First-principles data

- molybdenum phosphide (space group P-6m2), free-standing 0.65 nm thick (11-20) film, slab of 4 atomic layers, ordered H adlayer (5.6 atoms/nm²) on the top surface, 300 K, transport along [0001], projected onto atomic spheres: r2SCAN (remark: magnetic here, unlike the bulk, perhaps spuriously; functionals differ widely on its moments) ballistic conductance fraction on the H adatoms 0.3 %, fraction of the ballistic conductance carried by layer 1 from the top (Mo/P) 26.7 %, fraction of the ballistic conductance carried by layer 2 from the top (Mo/P) 19.4 %, fraction of the ballistic conductance carried by layer 3 from the top (Mo/P) 22.0 %, fraction of the ballistic conductance carried by layer 4 from the top (Mo/P) 31.7 %
- Ge-Ge bond oxidation of GeH2(OH)-GeH3 (germanium cluster model) by H2O2 with NH3 in aqueous solution, 1 mol dm⁻³ preassociated etchant, 3 further water molecules treated explicitly, oxidation in one elementary step: LC-ωPBE-D3(BJ)/SMD//B3LYP-D4 (remark: this method missed its lab check; the change with temperature is unreliable; ωB97M-V's barriers for Ge and SiGe are far above those from measured etch rates) log10(k_Eyring/s⁻¹) per bond at 80 °C with 1 mol/L pre-associated etchant -9.3
- TiN(111), with a full layer of NH in the places of the next N, O atom (in CH3O3S, which has no bond to the surface; bonded to S; accepting an H bond from N; one of 3 alike) of reacted MeSO3H (split into CH3O3S (with no bond to the surface) and H (on N)), coverage 1.08 per nm²: r²SCAN ΔSCF on r²SCAN+rVV10 geometries (remark: not checked against measurements; an idealized termination; other products may be lower; the hole is probably overscreened in this small cell) core-level O 1s binding-energy shift (relative to O bonded to S in gaseous MeSO3H, after adding the adsorbate-free surface's work function) -4.56 eV, final-state (screening) part of the O 1s shift (relative to O bonded to S in gaseous MeSO3H, after adding the adsorbate-free surface's work function) -1.84 eV
- Re(0001) (clean surface), ordered monolayer of the amine C18H39N (R-NH2 → RNH2*, R = octadecyl): rev-vdW-DF2 (remark: not checked against measurements; a small difference, which magnifies errors) reaction energy per additional molecule as coverage goes from 3.81 to 4.36 nm⁻² (negative if favourable) -1.2 eV, reaction energy per additional molecule as coverage goes from 4.36 to 5.08 nm⁻² (negative if favourable) -1.5 eV
- dissociation of adsorbed CHCHCHCHCC into adsorbed CCHCHCHCC and H on Rh(100): harmonic transition-state theory on r²SCAN+rVV10//rev-vdW-DF2 (remark: the same calculation in rev-vdW-DF2 missed its lab check on barriers) log10 of the forward rate constant in s⁻¹ at 200 °C 8.5, log10 of the forward rate constant in s⁻¹ at 300 °C 9.4, log10 of the forward rate constant in s⁻¹ at 400 °C 10.0, log10 of the backward rate constant in site⁻¹ s⁻¹ at 300 °C and unit coverages 6.3
- H2O2-induced Sn–N bond breaking without O–O dissociation at an oxidized tin nitride surface in water (cluster model: SnF3-NHSn(OH)3), 3 additional explicit waters, etchant concentration 1 mol/L, via initial coordination of the entering group to the metal: ωB97M-V/SMD//B3LYP-D4 (remark: this method missed its lab check; the metal has fewer neighbors than in many solids, so may react far more easily than its film; the metal may hold too few waters; ωB97M-V's barriers on metals are below measured ones; forms with a further bridge, which can be much lower, were left out) gas-phase ΔEel part of the activation Gibbs energy at 25 °C 92.5 kJ/mol, solvation contribution to the Gibbs free energy of activation (implicit solvent, 25 °C) -15.4 kJ/mol, ZPE part of the Gibbs barrier (25 °C) 3.0 kJ/mol, ΔH_therm contribution to ΔG‡(25 °C) -1.1 kJ/mol, ΔG‡ − ΔH‡ at 25 °C (entropic term, −TΔS‡) 2.8 kJ/mol
- the reaction 5 Ti(CH3)2Cp2(g) + 13 SiH3N(CH3)2(g) → Ti5Si3(s) + 10 cyclo[CH(SiH3)CHCHCHCH](g) + 13 CH3NCH2(g) + 5 C2H4(g) + 16 H2(g): CCSD(T) with measured sublimation enthalpies and rev-vdW-DF2's formation energy of the solid 298 K reaction enthalpy 25.03 eV
- amorphous InZnO_x (In/Zn = 1/1), Zn atom (bonded to 4 O at 1.92 to 2.04 Å), quenched sample no. 7, free of defects: r2SCAN (remark: such values missed their lab check; a learned potential made the glass) nuclear quadrupole coupling constant C_Q of ⁶⁷Zn 18.5 MHz, ηQ 0.62